Computed values

At the PBE level, NbVN₂ in Pmma shows a volume of 9.8 Å³/atom.
At the PET-OMat-S+D3(BJ) (machine-learned potential) level, YAl₅N₆ in P3m1 (under biaxial strain of +3% in the (112̄0) plane) shows a volume of 12.0 Å³/atom.